{"compound": "AgAsS", "space_group": "Pnma, no. 62", "system": "electron transport", "method": "r2SCAN with spin–orbit coupling", "remark": "The undoped crystal's own electrons and holes change the coefficient by 10 μV/K or more up to 10¹⁹ per cm³ at 300 K, up to 10¹⁹ at 600 K and up to 10²⁰ at 900 K, and the second set's often at heavier doping and lower temperature too. Those values hang on the gap, and on giving electrons and holes the same relaxation time. r2SCAN usually makes a gap too narrow. HSE06 gives these bands a gap of 0.60 eV", "Seebeck coefficient at 900 K and a carrier concentration of 1e+18 cm⁻³ [μV/K]": -75, "Seebeck coefficient at 900 K and a carrier concentration of 1e+19 cm⁻³ [μV/K]": -101, "Seebeck coefficient at 900 K and a carrier concentration of 1e+20 cm⁻³ [μV/K]": -196, "Seebeck coefficient at 900 K and a carrier concentration of 1e+21 cm⁻³ [μV/K]": -81}
{"compound": "MgHg2Cd2Se5", "space_group": "I-4m2, no. 119", "system": "p-type carriers", "method": "r2SCAN with spin–orbit coupling", "remark": "The undoped crystal's own electrons and holes change the coefficient by 10 μV/K or more up to 10¹⁸ per cm³ at 600 K and up to 10¹⁹ at 900 K, and the second set's often at heavier doping and lower temperature too. Those values, of which some even have their sign reversed, hang on the gap, and on giving electrons and holes the same relaxation time. r2SCAN usually makes a gap too narrow. HSE06 gives these bands a gap of 0.86 eV", "Seebeck coefficient at 900 K and a carrier concentration of 1e+18 cm⁻³ [μV/K]": -168, "Seebeck coefficient at 900 K and a carrier concentration of 1e+19 cm⁻³ [μV/K]": 326, "Seebeck coefficient at 900 K and a carrier concentration of 1e+20 cm⁻³ [μV/K]": 285, "Seebeck coefficient at 900 K and a carrier concentration of 1e+21 cm⁻³ [μV/K]": 118}
{"compound": "monoclinic Y2WO6", "system": "p-type carriers", "method": "HSE06 with spin–orbit coupling", "remark": "The holes are so heavy that they may hop rather than move in bands, which the calculation assumes", "Seebeck coefficient at 900 K and a carrier concentration of 1e+18 cm⁻³ [μV/K]": 846, "Seebeck coefficient at 900 K and a carrier concentration of 1e+19 cm⁻³ [μV/K]": 648, "Seebeck coefficient at 900 K and a carrier concentration of 1e+20 cm⁻³ [μV/K]": 449, "Seebeck coefficient at 900 K and a carrier concentration of 1e+21 cm⁻³ [μV/K]": 252}
{"compound": "Ti3SnO8", "space_group": "P2, no. 3", "system": "electron transport", "method": "r2SCAN with spin–orbit coupling", "Seebeck coefficient at 900 K and a carrier concentration of 1e+18 cm⁻³ [μV/K]": -746, "Seebeck coefficient at 900 K and a carrier concentration of 1e+19 cm⁻³ [μV/K]": -548, "Seebeck coefficient at 900 K and a carrier concentration of 1e+20 cm⁻³ [μV/K]": -352, "Seebeck coefficient at 900 K and a carrier concentration of 1e+21 cm⁻³ [μV/K]": -173}
{"compound": "LaAgZnAs2", "space_group": "P3m1, no. 156", "system": "electron transport", "method": "HSE06 with spin–orbit coupling", "Seebeck coefficient at 900 K and a carrier concentration of 1e+18 cm⁻³ [μV/K]": -253, "Seebeck coefficient at 900 K and a carrier concentration of 1e+19 cm⁻³ [μV/K]": -482, "Seebeck coefficient at 900 K and a carrier concentration of 1e+20 cm⁻³ [μV/K]": -304, "Seebeck coefficient at 900 K and a carrier concentration of 1e+21 cm⁻³ [μV/K]": -148}
{"compound": "BiMgO3", "space_group": "R3", "system": "holes", "method": "r2SCAN with spin–orbit coupling", "remark": "The undoped crystal's own electrons and holes change the coefficient by 10 μV/K or more up to 10¹⁸ per cm³ at 900 K, and the second set's often at heavier doping and lower temperature too. Those values hang on the gap, and on giving electrons and holes the same relaxation time. r2SCAN usually makes a gap too narrow. HSE06 gives these bands a gap of 1.97 eV", "Seebeck coefficient at 900 K and a carrier concentration of 1e+18 cm⁻³ [μV/K]": 644, "Seebeck coefficient at 900 K and a carrier concentration of 1e+19 cm⁻³ [μV/K]": 588, "Seebeck coefficient at 900 K and a carrier concentration of 1e+20 cm⁻³ [μV/K]": 392, "Seebeck coefficient at 900 K and a carrier concentration of 1e+21 cm⁻³ [μV/K]": 193}
{"compound": "BaIn2O4", "space_group": "P21/c, no. 14", "system": "p-type carriers", "method": "HSE06", "Seebeck coefficient at 900 K and a carrier concentration of 1e+18 cm⁻³ [μV/K]": 713, "Seebeck coefficient at 900 K and a carrier concentration of 1e+19 cm⁻³ [μV/K]": 514, "Seebeck coefficient at 900 K and a carrier concentration of 1e+20 cm⁻³ [μV/K]": 315, "Seebeck coefficient at 900 K and a carrier concentration of 1e+21 cm⁻³ [μV/K]": 113}
{"compound": "CaAl4O7", "space_group": "C2/c", "system": "holes", "method": "HSE06 with spin–orbit coupling", "Seebeck coefficient at 900 K and a carrier concentration of 1e+18 cm⁻³ [μV/K]": 732, "Seebeck coefficient at 900 K and a carrier concentration of 1e+19 cm⁻³ [μV/K]": 533, "Seebeck coefficient at 900 K and a carrier concentration of 1e+20 cm⁻³ [μV/K]": 334, "Seebeck coefficient at 900 K and a carrier concentration of 1e+21 cm⁻³ [μV/K]": 124}
{"compound": "monoclinic Cu2SiS3", "system": "electron transport", "method": "r2SCAN with spin–orbit coupling", "Seebeck coefficient at 900 K and a carrier concentration of 1e+18 cm⁻³ [μV/K]": -686, "Seebeck coefficient at 900 K and a carrier concentration of 1e+19 cm⁻³ [μV/K]": -490, "Seebeck coefficient at 900 K and a carrier concentration of 1e+20 cm⁻³ [μV/K]": -307, "Seebeck coefficient at 900 K and a carrier concentration of 1e+21 cm⁻³ [μV/K]": -158}
{"compound": "orthorhombic Ba2SiO4", "system": "electron transport", "method": "r2SCAN with spin–orbit coupling", "Seebeck coefficient at 900 K and a carrier concentration of 1e+18 cm⁻³ [μV/K]": -638, "Seebeck coefficient at 900 K and a carrier concentration of 1e+19 cm⁻³ [μV/K]": -442, "Seebeck coefficient at 900 K and a carrier concentration of 1e+20 cm⁻³ [μV/K]": -258, "Seebeck coefficient at 900 K and a carrier concentration of 1e+21 cm⁻³ [μV/K]": -140}
{"compound": "Bi2MgF12", "space_group": "P-1", "system": "holes", "method": "r2SCAN with spin–orbit coupling", "remark": "The holes are so heavy that they may hop rather than move in bands, which the calculation assumes", "Seebeck coefficient at 900 K and a carrier concentration of 1e+18 cm⁻³ [μV/K]": 909, "Seebeck coefficient at 900 K and a carrier concentration of 1e+19 cm⁻³ [μV/K]": 710, "Seebeck coefficient at 900 K and a carrier concentration of 1e+20 cm⁻³ [μV/K]": 512, "Seebeck coefficient at 900 K and a carrier concentration of 1e+21 cm⁻³ [μV/K]": 315}
{"compound": "SrBr2·H2O", "space_group": "Pnma, no. 62", "system": "electron transport", "method": "HSE06 with spin–orbit coupling", "Seebeck coefficient at 900 K and a carrier concentration of 1e+18 cm⁻³ [μV/K]": -489, "Seebeck coefficient at 900 K and a carrier concentration of 1e+19 cm⁻³ [μV/K]": -294, "Seebeck coefficient at 900 K and a carrier concentration of 1e+20 cm⁻³ [μV/K]": -126}
{"compound": "alpha-GeS", "system": "p-type carriers", "method": "HSE06 with spin–orbit coupling", "Seebeck coefficient at 900 K and a carrier concentration of 1e+18 cm⁻³ [μV/K]": 717, "Seebeck coefficient at 900 K and a carrier concentration of 1e+19 cm⁻³ [μV/K]": 519, "Seebeck coefficient at 900 K and a carrier concentration of 1e+20 cm⁻³ [μV/K]": 326, "Seebeck coefficient at 900 K and a carrier concentration of 1e+21 cm⁻³ [μV/K]": 158}
{"compound": "LaCuW2O8", "space_group": "P-1, no. 2", "system": "electron transport", "method": "HSE06 with spin–orbit coupling", "Seebeck coefficient at 900 K and a carrier concentration of 1e+18 cm⁻³ [μV/K]": -757, "Seebeck coefficient at 900 K and a carrier concentration of 1e+19 cm⁻³ [μV/K]": -559, "Seebeck coefficient at 900 K and a carrier concentration of 1e+20 cm⁻³ [μV/K]": -360, "Seebeck coefficient at 900 K and a carrier concentration of 1e+21 cm⁻³ [μV/K]": -155}
{"compound": "GaV3O9", "space_group": "C2/c, no. 15", "system": "p-type carriers", "method": "HSE06 with spin–orbit coupling", "remark": "The holes are so heavy that they may hop rather than move in bands, which the calculation assumes", "Seebeck coefficient at 900 K and a carrier concentration of 1e+18 cm⁻³ [μV/K]": 824, "Seebeck coefficient at 900 K and a carrier concentration of 1e+19 cm⁻³ [μV/K]": 626, "Seebeck coefficient at 900 K and a carrier concentration of 1e+20 cm⁻³ [μV/K]": 427, "Seebeck coefficient at 900 K and a carrier concentration of 1e+21 cm⁻³ [μV/K]": 228}
{"compound": "ZnSO4", "space_group": "Pnma, no. 62", "system": "electron transport", "method": "r2SCAN with spin–orbit coupling", "Seebeck coefficient at 900 K and a carrier concentration of 1e+18 cm⁻³ [μV/K]": -540, "Seebeck coefficient at 900 K and a carrier concentration of 1e+19 cm⁻³ [μV/K]": -343, "Seebeck coefficient at 900 K and a carrier concentration of 1e+20 cm⁻³ [μV/K]": -160}
{"compound": "BaCuN", "space_group": "C2/c, no. 15", "system": "p-type carriers", "method": "r2SCAN with spin–orbit coupling", "remark": "The undoped crystal's own electrons and holes change the coefficient by 10 μV/K or more up to 10²⁰ per cm³ at 300 K, up to 10²⁰ at 600 K and up to 10²¹ at 900 K, and the second set's often at heavier doping and lower temperature too. Those values, of which some even have their sign reversed, hang on the gap, and on giving electrons and holes the same relaxation time. r2SCAN can close a real gap. HSE06 gives these bands a gap of 0.55 eV", "Seebeck coefficient at 900 K and a carrier concentration of 1e+18 cm⁻³ [μV/K]": -75, "Seebeck coefficient at 900 K and a carrier concentration of 1e+19 cm⁻³ [μV/K]": -73, "Seebeck coefficient at 900 K and a carrier concentration of 1e+20 cm⁻³ [μV/K]": -41, "Seebeck coefficient at 900 K and a carrier concentration of 1e+21 cm⁻³ [μV/K]": 97}
{"compound": "rock-salt PrP", "system": "electron transport", "method": "HSE06", "Seebeck coefficient at 900 K and a carrier concentration of 1e+18 cm⁻³ [μV/K]": -8, "Seebeck coefficient at 900 K and a carrier concentration of 1e+19 cm⁻³ [μV/K]": -9, "Seebeck coefficient at 900 K and a carrier concentration of 1e+20 cm⁻³ [μV/K]": -19, "Seebeck coefficient at 900 K and a carrier concentration of 1e+21 cm⁻³ [μV/K]": -47}
{"compound": "Ba6Sc2W3O18", "space_group": "R-3m", "system": "electrons", "method": "HSE06 with spin–orbit coupling", "Seebeck coefficient at 900 K and a carrier concentration of 1e+18 cm⁻³ [μV/K]": -778, "Seebeck coefficient at 900 K and a carrier concentration of 1e+19 cm⁻³ [μV/K]": -579, "Seebeck coefficient at 900 K and a carrier concentration of 1e+20 cm⁻³ [μV/K]": -380, "Seebeck coefficient at 900 K and a carrier concentration of 1e+21 cm⁻³ [μV/K]": -175}
{"compound": "Be2(BO3)(OH)·H2O", "space_group": "P1", "system": "holes", "method": "HSE06 with spin–orbit coupling", "Seebeck coefficient at 900 K and a carrier concentration of 1e+18 cm⁻³ [μV/K]": 854, "Seebeck coefficient at 900 K and a carrier concentration of 1e+19 cm⁻³ [μV/K]": 656, "Seebeck coefficient at 900 K and a carrier concentration of 1e+20 cm⁻³ [μV/K]": 457, "Seebeck coefficient at 900 K and a carrier concentration of 1e+21 cm⁻³ [μV/K]": 258}
{"compound": "La3SbN2", "space_group": "Pmmn", "system": "electrons", "method": "r2SCAN with spin–orbit coupling", "remark": "The undoped crystal's own electrons and holes change the coefficient by 10 μV/K or more up to 10¹⁸ per cm³ at 300 K, up to 10¹⁹ at 600 K and up to 10²⁰ at 900 K, and the second set's often at heavier doping and lower temperature too. Those values, of which some even have their sign reversed, hang on the gap, and on giving electrons and holes the same relaxation time. r2SCAN usually makes a gap too narrow. HSE06 gives these bands a gap of 0.25 eV", "Seebeck coefficient at 900 K and a carrier concentration of 1e+18 cm⁻³ [μV/K]": 17, "Seebeck coefficient at 900 K and a carrier concentration of 1e+19 cm⁻³ [μV/K]": -37, "Seebeck coefficient at 900 K and a carrier concentration of 1e+20 cm⁻³ [μV/K]": -139}
{"compound": "buetschliite (K2Ca(CO3)2)", "system": "electron transport", "method": "r2SCAN with spin–orbit coupling", "Seebeck coefficient at 900 K and a carrier concentration of 1e+18 cm⁻³ [μV/K]": -654, "Seebeck coefficient at 900 K and a carrier concentration of 1e+19 cm⁻³ [μV/K]": -456, "Seebeck coefficient at 900 K and a carrier concentration of 1e+20 cm⁻³ [μV/K]": -268, "Seebeck coefficient at 900 K and a carrier concentration of 1e+21 cm⁻³ [μV/K]": -123}
{"compound": "NaZn2(HPO4)(PO4)", "space_group": "P-1", "system": "electrons", "method": "HSE06 with spin–orbit coupling", "Seebeck coefficient at 900 K and a carrier concentration of 1e+18 cm⁻³ [μV/K]": -550, "Seebeck coefficient at 900 K and a carrier concentration of 1e+19 cm⁻³ [μV/K]": -353, "Seebeck coefficient at 900 K and a carrier concentration of 1e+20 cm⁻³ [μV/K]": -169}
{"compound": "SrSiF6", "space_group": "R-3m, no. 166", "system": "electron transport", "method": "r2SCAN with spin–orbit coupling", "Seebeck coefficient at 900 K and a carrier concentration of 1e+18 cm⁻³ [μV/K]": -550, "Seebeck coefficient at 900 K and a carrier concentration of 1e+19 cm⁻³ [μV/K]": -353, "Seebeck coefficient at 900 K and a carrier concentration of 1e+20 cm⁻³ [μV/K]": -168}